Relaxed structures from a DFT study of these cases:
- an O vacancy near the interface of amorphous Al2O3 on amorphous In3GaZn2O8
- an O vacancy with added H near the interface of amorphous Al2O3 on amorphous In3GaZn2O8

They can include metastable forms and reference structures, such as a clean host or a free molecule. Learned potentials proposed many of the starting structures, and made any amorphous part.

A periodic cell (Al52Ga10In30O157Zn20, charge +2), relaxed in r2SCAN:
269
Lattice="11 0 0 0 11 0 0 0 26.1985" pbc="T T T"
O 0.337 10.012 0.238
O 7.535 9.405 0.295
In 8.225 3.47 0.39
O 5.43 7.05 0.394
In 2.542 3.676 0.612
Zn 3.63 0.281 0.749
Zn 6.929 0.196 0.777
Ga 5.698 5.208 0.989
O 9.184 5.151 0.978
O 6.005 3.178 1.121
In 9.411 9.081 1.107
In 3.438 7.384 1.154
O 1.307 7.684 1.212
O 3.833 5.147 1.413
In 0.068 5.975 1.435
Zn 0.056 2.371 1.642
O 9.189 2.203 1.694
O 3.282 9.627 1.737
O 3.306 1.994 1.877
Zn 1.347 9.694 1.972
O 1.03 3.935 2.289
O 5.859 0.087 2.407
O 9.441 7.441 2.411
O 0.877 0.748 2.587
O 8.865 10.504 2.58
O 6.498 5.656 2.683
Zn 8.431 5.696 2.691
In 5.34 2.096 2.768
O 4.008 7.211 3.179
Ga 2.36 1.521 3.449
Zn 4.129 5.135 3.403
Ga 10.326 0.067 3.543
Zn 8.891 2.721 3.51
In 4.311 9.465 3.546
O 0.576 6.477 3.64
O 0.228 9.401 3.619
O 7.173 1.964 3.907
O 9.433 4.504 4.006
Ga 10.193 7.701 4.11
In 7.282 10.701 4.124
O 4.714 3.482 4.204
O 6.158 8.936 4.242
O 3.618 0.396 4.251
In 0.646 4.406 4.335
Zn 2.336 7.086 4.263
In 6.382 6.878 4.53
O 10.057 1.512 4.611
O 2.663 5.262 4.824
O 1.797 2.553 4.87
O 8.517 7.12 5
O 2.959 8.707 5.155
Zn 1.182 9.446 5.336
O 8.882 10.174 5.533
In 6.362 2.869 5.611
O 6.839 4.981 5.665
O 10.832 8.087 5.893
Zn 4.365 0.53 6.017
O 6.426 0.536 6.001
In 8.948 5.034 6.04
In 3.201 3.834 6.134
O 0.088 4.812 6.345
O 5.162 6.912 6.253
In 9.134 1.048 6.463
Zn 1.206 1.534 6.464
O 4.587 2.377 6.653
O 8.183 2.986 6.768
In 8.857 8.425 6.789
O 1.302 10.62 6.8
In 3.884 8.268 7.041
Zn 0.385 6.566 7.057
Zn 5.859 5.462 7.303
O 10.676 1.756 7.572
O 9.35 6.475 7.643
O 4.344 10.313 7.561
O 2.149 2.821 7.676
O 1.772 7.803 7.823
O 7.164 8.801 7.94
In 6.436 10.824 8.029
O 4.194 4.705 8.11
Ga 0.895 9.508 8.171
O 8.353 0.588 8.406
In 4.009 2.579 8.729
O 10.148 9.254 8.814
In 7.814 2.811 8.856
O 5.966 1.758 9.007
In 0.416 3.033 8.961
O 6.848 4.889 8.952
O 4.37 8.026 9.141
Zn 8.682 5.649 9.25
O 9.544 3.92 9.651
Zn 2.308 7.603 9.741
In 3.889 10.117 9.726
In 6.55 8.103 9.779
O 1.769 9.736 9.791
O 3.29 1.088 9.984
In 4.852 5.269 10.046
In 9.346 0.128 10.161
O 5.998 10.102 10.235
O 1.85 3.717 10.318
Ga 10.121 8.132 10.346
O 8.496 7.222 10.444
O 10.874 1.475 10.465
O 0.526 6.996 10.501
Zn 1.536 0.542 10.671
O 4.642 3.332 10.815
O 8.056 1.785 10.854
Zn 6.074 1.915 11.022
O 3.214 6.393 10.974
O 6.007 6.597 11.216
In 1.398 5.374 11.533
Ga 3.007 2.883 11.633
O 9.842 9.54 11.585
In 9.448 3.038 11.748
O 3.574 9.484 11.933
Zn 7.839 6.406 12.203
Zn 5.455 10.372 12.213
O 2.157 1.411 12.34
In 4.452 7.533 12.311
O 10.827 4.398 12.476
O 7.927 4.488 12.575
O 5.618 1.146 12.687
O 2.809 4.325 12.77
O 6.049 8.745 12.926
O 10.079 1.62 13.32
Ga 9.838 8.93 13.378
O 8.522 7.615 13.597
In 2.356 9.385 13.635
Ga 0.914 1.486 13.656
O 0.518 8.285 13.84
O 3.332 7.391 14.024
Al 0.084 4.332 14.201
Al 7.886 4.187 14.29
Zn 3.092 5.308 14.28
Ga 6.03 1.479 14.436
O 1.245 10.923 14.541
O 7.634 2.483 14.618
O 1.073 5.673 14.624
O 0.991 2.948 14.743
In 7.024 8.8 14.685
O 9.283 9.992 14.809
O 9.51 4.644 14.971
In 9.223 1.173 15.21
O 4.744 2.289 15.291
O 7.191 5.539 15.296
Al 0.59 7.235 15.29
O 6.574 10.888 15.258
O 3.032 9.397 15.656
O 5.549 7.641 15.919
O 3.921 5.806 15.965
Al 8.876 6.044 15.953
O 9.951 7.466 16.027
Al 3.59 7.688 15.962
Al 5.686 5.798 16.345
Al 1.8 10.553 16.266
Al 1.237 2.73 16.543
O 2.796 3.672 16.527
O 1.863 7.106 16.483
Al 9.524 9.333 16.525
O 10.426 2.18 16.669
O 2.027 1.183 16.839
Al 4.393 2.982 16.808
Al 2.2 5.318 16.837
O 7.736 8.849 16.758
O 0.251 9.782 16.944
Al 6.781 10.702 17.024
O 8.581 0.158 17.067
O 5.698 4.173 17.177
O 0.544 4.408 17.173
Al 9.841 3.687 17.442
O 8.859 5.215 17.496
O 5.403 9.756 17.512
Al 6.248 8.127 17.588
O 8.123 2.925 17.679
O 6.591 6.35 17.913
Al 7.248 4.442 18.032
O 3.911 7.749 17.976
O 2.528 10.279 18.176
O 4.242 2.001 18.278
Al 8.223 1.358 18.362
Al 4.004 9.431 18.467
O 6.584 0.763 18.581
Al 2.605 1.195 18.629
O 2.497 5.381 18.582
Al 0.811 9.625 18.683
O 1.423 2.568 18.861
Al 2.766 7.002 19.138
O 10.174 3.491 19.24
Al 1.092 4.387 19.168
O 10.1 9.076 19.232
O 1.361 8.053 19.303
O 6.714 8.393 19.3
O 0.008 5.765 19.517
O 0.688 0.165 19.631
O 9.307 0.981 19.645
Al 10.912 1.865 19.637
Al 5.191 1.493 19.738
Al 7.187 6.71 19.713
O 7.505 4.707 19.803
Al 9.416 5.036 20.016
Al 10.635 7.445 19.965
O 8.887 6.796 20.104
O 4.463 9.381 20.181
O 3.454 0.882 20.272
Al 9.456 10.322 20.295
Al 6.271 9.637 20.492
O 3.477 6.73 20.738
O 5.957 2.777 20.851
O 5.959 6.277 20.931
O 1.784 4.263 20.956
O 7.946 9.976 21.032
O 5.775 0.334 21.11
Al 6.152 4.531 21.283
O 0.398 1.87 21.362
Al 3.715 10.481 21.39
Al 0.842 0.15 21.513
O 2.027 9.862 21.578
O 9.831 4.606 21.678
Al 2.893 5.406 21.716
O 0.114 7.423 21.688
Al 4.874 7.41 21.83
O 10.324 10.341 21.811
O 6.136 8.701 22.087
Al 6.548 1.617 22.192
Al 1.336 3.052 22.151
O 4.334 4.465 22.229
Al 1.675 8.13 22.442
Al 0.082 5.732 22.577
O 8.183 2.234 22.674
O 3.513 8.326 22.702
Al 7.595 9.495 22.692
O 7.174 4.761 22.807
O 1.85 6.258 22.858
O 2.713 2.291 22.993
Al 8.812 4.022 22.997
O 4.042 10.932 23.167
O 0.631 4.012 23.388
O 7.044 0.025 23.517
O 0.949 0.345 23.479
Al 4.118 3.236 23.468
Al 10.427 9.941 23.509
O 5.581 2.255 23.609
O 5.086 6.628 23.607
O 8.967 8.83 23.562
Al 2.625 0.718 23.835
O 9.783 5.814 23.829
O 0.728 8.757 23.922
Al 6.504 5.737 24.139
Al 8.528 1.444 24.253
Al 4.09 7.945 24.294
Al 5.418 10.815 24.298
Al 9.209 7.299 24.487
O 9.799 0.268 24.637
O 9.332 3.278 24.622
O 7.488 7.057 24.842
O 5.341 9.12 24.854
Al 0.047 3.799 25.003
O 3.985 3.317 25.248
Al 0.531 0.548 25.385
O 2.773 7.929 25.41
O 2.364 0.474 25.521
Al 5.673 2.558 25.544
O 6.448 4.561 25.465
O 7.428 1.747 25.63
Al 0.982 8.339 25.673
O 5.177 0.738 25.803
Al 6.511 8.186 25.821
O 0.519 2.282 25.886
O 10.232 7.698 25.858
O 0.985 4.918 25.996

A periodic cell (Al52Ga10In30O157Zn20), relaxed in r2SCAN:
269
Lattice="11 0 0 0 11 0 0 0 26.1985" pbc="T T T"
O 7.547 9.46 0.23
O 0.341 10.053 0.191
O 5.399 7.109 0.342
In 8.192 3.526 0.4
In 2.538 3.691 0.625
Zn 3.647 0.299 0.749
Zn 6.996 0.257 0.786
O 9.18 5.205 0.923
Ga 5.679 5.261 0.964
O 6.003 3.208 1.078
In 3.403 7.421 1.12
In 9.401 9.093 1.1
O 1.275 7.714 1.155
O 3.821 5.186 1.377
In 0.074 5.981 1.438
Zn 0.033 2.35 1.64
O 9.159 2.228 1.657
O 3.267 9.64 1.708
O 3.281 2.001 1.865
Zn 1.332 9.732 1.966
O 1.007 3.934 2.249
O 5.848 0.127 2.339
O 9.44 7.458 2.389
O 8.849 10.534 2.539
O 0.85 0.747 2.579
O 6.496 5.694 2.625
In 5.337 2.119 2.736
Zn 8.429 5.716 2.673
O 3.935 7.227 3.146
Zn 4.125 5.167 3.397
Ga 2.34 1.519 3.459
Zn 8.867 2.716 3.502
Ga 10.29 0.044 3.578
O 0.56 6.467 3.599
O 0.22 9.396 3.612
In 4.256 9.43 3.565
O 7.157 1.956 3.897
O 9.416 4.509 3.963
O 4.724 3.506 4.142
Ga 10.189 7.694 4.106
O 6.156 8.915 4.119
In 7.243 10.703 4.111
O 3.568 0.357 4.239
In 0.632 4.386 4.311
Zn 2.3 7.083 4.294
In 6.398 6.883 4.537
O 10.056 1.535 4.588
O 2.643 5.25 4.789
O 1.782 2.55 4.883
O 8.526 7.123 4.985
O 2.927 8.691 5.192
Zn 1.163 9.462 5.359
O 8.892 10.185 5.485
In 6.311 2.872 5.59
O 6.828 4.988 5.64
O 10.842 8.065 5.888
Zn 4.306 0.503 6.022
O 6.342 0.481 5.959
In 8.937 5.001 6.029
In 3.132 3.902 6.207
O 5.142 6.926 6.233
O 0.083 4.808 6.3
In 9.159 1.055 6.455
Zn 1.193 1.555 6.52
O 4.516 2.377 6.59
O 8.139 2.963 6.725
In 8.869 8.417 6.799
O 1.185 10.621 6.845
Zn 0.36 6.535 7.08
In 3.841 8.219 7.103
Zn 5.859 5.487 7.298
O 10.639 1.881 7.569
O 9.339 6.435 7.636
O 4.28 10.293 7.597
O 2.127 2.823 7.739
O 1.74 7.736 7.895
O 7.149 8.763 7.926
In 6.415 10.775 7.99
O 4.172 4.714 8.066
Ga 0.871 9.445 8.201
O 8.34 0.567 8.369
In 4.024 2.551 8.684
In 7.79 2.785 8.823
O 10.13 9.157 8.842
O 5.948 1.698 8.944
O 6.819 4.868 8.936
In 0.392 3.044 9.063
O 4.335 7.957 9.201
Zn 8.649 5.625 9.251
O 9.471 3.882 9.698
Zn 2.255 7.466 9.835
In 6.544 8.066 9.796
O 1.744 9.698 9.817
In 3.851 10.1 9.756
In 4.822 5.274 10.042
O 3.212 1.134 10.051
In 9.263 0.052 10.155
O 5.99 10.093 10.21
O 1.8 3.753 10.418
Ga 10.153 8.042 10.399
O 10.79 1.421 10.491
O 8.503 7.165 10.485
Zn 1.421 0.433 10.69
O 4.642 3.3 10.703
O 0.542 6.907 10.709
O 7.982 1.724 10.882
Zn 6.034 1.914 10.973
O 3.213 6.302 11.108
O 6.017 6.548 11.279
Ga 2.975 2.686 11.47
O 9.824 9.498 11.594
In 9.368 2.974 11.763
In 1.497 5.296 11.923
O 3.629 9.486 11.91
Zn 7.834 6.365 12.236
Zn 5.484 10.366 12.157
O 2.077 1.252 12.369
In 4.471 7.488 12.374
O 10.897 4.032 12.553
O 5.484 1.175 12.669
O 3.017 3.966 12.831
O 8.029 4.486 12.762
O 6.094 8.768 12.925
Ga 9.847 8.884 13.35
O 9.991 1.522 13.441
Ga 0.814 1.403 13.648
In 2.434 9.482 13.629
O 8.54 7.574 13.655
O 0.571 8.372 13.766
O 3.326 7.573 14.033
O 1.003 5.639 14.178
Al 0.068 4.196 14.276
Ga 6.02 1.497 14.357
Zn 3.229 3.323 14.517
Al 7.981 4.17 14.472
O 1.25 10.911 14.616
O 7.569 2.459 14.715
In 7.061 8.833 14.677
O 1.107 2.845 14.817
O 9.253 9.91 14.861
Al 0.747 7.123 15.011
In 9.201 1.113 15.316
O 9.589 4.33 15.26
O 6.422 10.903 15.259
O 4.71 2.269 15.355
O 7.269 5.547 15.43
O 3.12 9.438 15.737
O 10.216 7.359 15.914
Al 3.624 7.659 15.85
O 5.633 7.698 15.937
O 4.005 5.818 15.982
Al 8.714 6.455 16.208
O 1.904 7.027 16.307
Al 1.842 10.525 16.288
Al 5.692 5.816 16.371
Al 9.749 9.061 16.394
O 2.877 3.619 16.476
Al 1.236 2.665 16.693
Al 2.379 5.338 16.727
O 8.073 8.229 16.693
O 10.447 2.114 16.777
O 2.077 1.138 16.896
Al 6.533 0.073 17.015
Al 4.457 2.971 16.963
O 0.293 9.768 16.977
O 8.331 0.183 17.072
O 0.633 4.424 17.062
Al 9.851 3.822 17.187
O 5.727 4.155 17.227
O 8.17 3.034 17.561
O 8.905 5.362 17.59
Al 6.409 8.136 17.565
O 5.564 9.774 17.582
Al 7.291 4.505 18.035
O 6.566 6.339 17.961
O 3.921 7.749 17.951
O 2.586 10.252 18.243
Al 8.207 1.483 18.309
O 4.138 2.018 18.388
Al 4.07 9.4 18.426
O 6.477 1.105 18.506
O 2.545 5.378 18.505
Al 2.529 1.122 18.73
Al 0.858 9.639 18.712
O 1.434 2.627 18.762
O 10.193 3.563 19.113
Al 1.094 4.443 19.07
Al 2.784 7 19.088
O 1.373 8.036 19.264
O 6.781 8.414 19.29
O 10.16 9.131 19.278
O 0.77 0.278 19.539
Al 10.887 1.945 19.529
O 0.047 5.814 19.477
O 9.299 1.018 19.57
Al 7.206 6.724 19.727
Al 5.128 1.553 19.825
O 7.514 4.715 19.814
Al 9.445 5.062 19.918
Al 10.649 7.476 19.945
O 8.909 6.822 20.07
O 4.49 9.386 20.166
Al 9.431 10.374 20.267
O 3.412 0.85 20.383
Al 6.281 9.654 20.48
O 3.483 6.758 20.706
O 5.91 2.83 20.894
O 1.797 4.308 20.901
O 5.963 6.312 20.919
O 5.877 0.383 21.025
O 7.956 9.975 21.016
O 0.396 1.952 21.265
Al 6.153 4.57 21.286
Al 3.623 10.345 21.424
Al 0.854 0.238 21.468
O 1.913 9.822 21.476
O 9.837 4.644 21.607
Al 2.889 5.444 21.687
O 0.08 7.458 21.67
Al 4.87 7.447 21.791
O 10.313 10.468 21.765
Al 1.319 3.116 22.103
O 6.135 8.729 22.067
Al 6.57 1.639 22.195
O 4.332 4.532 22.224
Al 1.628 8.169 22.406
Al 0.06 5.773 22.528
O 3.51 8.444 22.623
O 8.191 2.309 22.654
Al 7.577 9.544 22.681
O 7.164 4.83 22.797
O 1.842 6.316 22.813
O 2.704 2.386 22.966
Al 8.823 4.134 22.973
O 4.024 10.978 23.123
O 0.607 4.07 23.35
O 0.995 0.415 23.389
O 7.005 0.072 23.452
Al 4.123 3.297 23.455
O 8.971 8.896 23.516
Al 10.42 10.011 23.452
O 5.569 2.29 23.589
O 5.04 6.698 23.559
O 9.721 5.87 23.743
Al 2.644 0.819 23.809
O 0.714 8.827 23.875
Al 6.462 5.806 24.118
Al 8.601 1.585 24.246
Al 4.066 8.032 24.245
Al 5.405 10.882 24.269
Al 9.179 7.357 24.441
O 9.834 0.349 24.571
O 9.344 3.348 24.594
O 7.452 7.137 24.783
O 5.324 9.183 24.809
Al 0.066 3.825 24.989
O 3.975 3.349 25.227
O 2.745 7.985 25.348
Al 0.554 0.579 25.363
O 6.417 4.629 25.432
O 2.378 0.517 25.482
Al 5.664 2.586 25.525
O 7.441 1.8 25.583
Al 0.956 8.389 25.638
O 5.168 0.787 25.77
O 10.208 7.752 25.794
Al 6.486 8.254 25.798
O 0.512 2.305 25.856
O 0.994 4.95 25.966

A periodic cell (Al52Ga10HIn30O157Zn20, charge +3), relaxed in r2SCAN:
270
Lattice="11 0 0 0 11 0 0 0 26.1985" pbc="T T T"
O 0.33 10.044 0.233
O 7.537 9.452 0.287
In 8.217 3.507 0.412
O 5.43 7.099 0.395
In 2.54 3.711 0.627
Zn 6.932 0.231 0.797
Zn 3.615 0.31 0.758
O 9.178 5.188 0.982
Ga 5.695 5.256 0.995
O 6.013 3.217 1.131
In 3.434 7.422 1.131
In 9.405 9.108 1.103
O 1.307 7.712 1.188
O 3.832 5.187 1.412
In 0.063 6.011 1.43
Zn 0.051 2.404 1.639
O 9.187 2.225 1.699
O 3.275 9.65 1.733
O 3.303 2.021 1.888
Zn 1.342 9.713 1.969
O 1.028 3.963 2.286
O 5.847 0.112 2.42
O 9.44 7.473 2.41
O 0.868 0.775 2.571
O 8.855 10.527 2.581
O 6.49 5.689 2.69
Zn 8.425 5.732 2.695
In 5.34 2.125 2.766
O 3.986 7.238 3.169
Ga 2.347 1.54 3.45
Zn 4.116 5.159 3.401
Ga 10.325 0.098 3.522
Zn 8.885 2.737 3.516
O 0.566 6.501 3.635
O 0.225 9.429 3.621
In 4.296 9.473 3.55
O 7.17 1.98 3.914
O 9.425 4.523 3.999
Ga 10.188 7.728 4.11
In 7.267 10.713 4.123
O 4.699 3.501 4.203
O 6.148 8.945 4.233
O 3.562 0.382 4.261
In 0.635 4.428 4.328
Zn 2.324 7.105 4.257
In 6.369 6.895 4.54
O 10.061 1.525 4.615
O 2.652 5.282 4.825
O 1.776 2.567 4.875
O 8.509 7.133 4.997
O 2.954 8.705 5.178
Zn 1.183 9.468 5.333
In 6.338 2.875 5.608
O 8.846 10.187 5.554
O 6.821 4.989 5.665
O 10.825 8.109 5.898
Zn 4.319 0.53 6.015
O 6.366 0.535 5.979
In 8.931 5.04 6.027
In 3.172 3.844 6.13
O 0.072 4.812 6.341
O 5.18 6.95 6.291
In 9.137 1.063 6.457
Zn 1.189 1.539 6.469
O 4.555 2.381 6.644
O 8.167 2.984 6.76
In 8.839 8.429 6.785
O 1.322 10.623 6.813
Zn 0.369 6.569 7.04
In 3.859 8.269 7.068
Zn 5.841 5.46 7.302
O 10.675 1.704 7.618
O 9.336 6.477 7.635
O 4.31 10.324 7.59
O 2.12 2.832 7.683
O 1.752 7.792 7.847
O 7.159 8.821 7.964
In 6.407 10.822 7.992
O 4.17 4.711 8.104
Ga 0.893 9.507 8.171
O 8.314 0.603 8.385
In 3.982 2.571 8.709
In 7.765 2.79 8.844
O 10.143 9.245 8.815
O 6.826 4.853 8.943
O 5.924 1.725 8.997
In 0.39 3.029 8.981
Zn 8.66 5.614 9.212
O 4.336 8.043 9.191
O 9.488 3.871 9.65
In 3.864 10.145 9.743
Zn 2.265 7.546 9.754
In 6.527 8.117 9.788
O 1.751 9.732 9.808
O 3.234 1.128 10.037
In 4.83 5.239 10.041
In 9.313 0.084 10.103
O 1.819 3.708 10.342
Ga 10.122 8.094 10.33
O 5.974 10.124 10.275
O 8.484 7.204 10.399
O 10.806 1.453 10.502
O 0.508 6.948 10.563
Zn 1.463 0.503 10.691
O 4.641 3.301 10.787
O 7.984 1.701 10.892
Zn 6.029 1.892 11.021
O 3.183 6.348 11.001
O 6 6.565 11.184
O 9.813 9.528 11.546
Ga 2.988 2.788 11.57
In 9.411 2.932 11.733
In 1.389 5.321 11.655
O 3.606 9.524 11.948
Zn 7.871 6.327 12.09
In 4.431 7.545 12.233
Zn 5.494 10.372 12.239
O 2.103 1.349 12.362
O 10.826 4.189 12.465
O 7.931 4.457 12.579
O 5.432 1.196 12.758
O 2.904 4.191 12.78
O 6.083 8.692 12.855
Ga 9.857 8.945 13.318
O 10.039 1.574 13.426
O 8.623 7.531 13.504
In 2.406 9.462 13.633
Ga 0.89 1.472 13.693
O 0.578 8.363 13.743
O 3.394 7.39 14.009
Al 0.079 4.269 14.188
Zn 3.172 5.33 14.184
O 1.098 5.675 14.162
Al 7.918 4.217 14.295
Ga 6.091 1.461 14.402
O 7.582 2.513 14.624
In 7.012 8.363 14.605
O 1.284 10.937 14.607
O 0.984 2.917 14.815
O 9.308 9.966 14.82
H 7.602 10.582 14.95
O 9.532 4.621 15.012
Al 0.75 7.139 15.03
O 6.623 10.646 14.971
In 9.299 1.228 15.347
O 7.213 5.583 15.291
O 3.055 9.36 15.662
O 3.995 5.743 15.918
O 10.194 7.322 15.851
Al 3.615 7.644 15.949
Al 8.908 6.106 15.978
O 5.569 7.627 15.963
O 5.268 1.548 16.064
O 1.919 6.929 16.305
Al 9.717 9.014 16.332
Al 1.834 10.511 16.31
Al 5.712 5.785 16.401
O 2.947 3.552 16.466
Al 1.297 2.685 16.621
O 8.031 8.332 16.576
O 10.47 2.146 16.801
Al 2.343 5.218 16.835
O 8.083 0.382 16.899
O 2.058 1.128 16.913
O 0.265 9.72 16.949
Al 6.248 0.281 16.951
Al 4.467 2.866 17.03
O 0.636 4.398 17.093
O 5.737 4.127 17.175
Al 9.883 3.729 17.445
O 5.502 9.78 17.442
O 8.901 5.264 17.509
Al 6.484 8.2 17.525
O 8.161 2.982 17.694
O 6.586 6.34 17.947
O 3.872 7.726 17.922
Al 7.287 4.475 18.066
O 2.577 10.207 18.185
Al 8.082 1.398 18.366
Al 4.082 9.386 18.419
O 4.095 2.051 18.522
O 2.562 5.344 18.576
O 6.404 0.96 18.687
Al 0.841 9.598 18.703
Al 2.498 1.109 18.778
O 1.413 2.607 18.822
Al 2.787 6.982 19.133
O 10.182 3.524 19.235
Al 1.131 4.399 19.203
O 1.363 7.998 19.259
O 6.786 8.45 19.261
O 10.157 9.091 19.287
O 0.791 0.234 19.541
O 9.31 0.93 19.501
O 0.032 5.763 19.509
Al 10.881 1.884 19.569
Al 7.197 6.74 19.717
O 7.518 4.708 19.834
Al 5.072 1.516 19.936
Al 9.429 5.046 20.026
Al 10.653 7.44 19.965
O 8.902 6.806 20.076
O 4.496 9.383 20.145
Al 9.432 10.326 20.284
O 3.356 0.793 20.447
Al 6.279 9.68 20.49
O 3.484 6.742 20.743
O 5.968 6.303 20.919
O 5.907 2.812 20.952
O 1.806 4.288 20.97
O 7.941 10.015 21.042
O 5.792 0.352 21.171
O 0.399 1.906 21.297
Al 6.155 4.561 21.318
Al 0.881 0.192 21.478
O 1.916 9.765 21.501
Al 3.64 10.287 21.482
O 9.832 4.628 21.687
Al 2.902 5.434 21.749
O 0.092 7.41 21.689
Al 4.895 7.427 21.82
O 10.328 10.432 21.771
Al 1.317 3.07 22.149
O 6.151 8.716 22.067
Al 6.556 1.633 22.248
O 4.344 4.52 22.276
Al 1.63 8.143 22.43
Al 0.076 5.75 22.593
O 3.54 8.444 22.629
O 8.18 2.289 22.697
Al 7.581 9.538 22.705
O 7.166 4.82 22.831
O 1.86 6.309 22.873
O 2.708 2.36 23.012
Al 8.807 4.09 23.026
O 4.01 10.941 23.197
O 0.987 0.379 23.417
O 0.623 4.048 23.386
O 7.041 0.065 23.53
Al 4.122 3.277 23.497
O 8.978 8.882 23.538
Al 10.434 10.001 23.466
O 5.057 6.698 23.592
O 5.562 2.257 23.655
Al 2.631 0.79 23.844
O 9.759 5.847 23.825
O 0.712 8.799 23.904
Al 6.474 5.798 24.152
Al 8.555 1.513 24.275
Al 4.082 8.046 24.257
Al 5.41 10.886 24.312
Al 9.199 7.349 24.471
O 9.83 0.324 24.608
O 9.333 3.322 24.641
O 7.472 7.122 24.822
O 5.345 9.178 24.843
Al 0.051 3.83 25.012
O 3.982 3.348 25.274
Al 0.532 0.579 25.392
O 2.768 7.997 25.374
O 2.352 0.514 25.521
O 6.43 4.618 25.474
O 7.433 1.784 25.641
Al 5.668 2.587 25.572
Al 0.971 8.381 25.657
O 5.173 0.774 25.838
O 10.223 7.733 25.844
Al 6.503 8.24 25.821
O 0.516 2.313 25.884
O 0.986 4.953 25.996
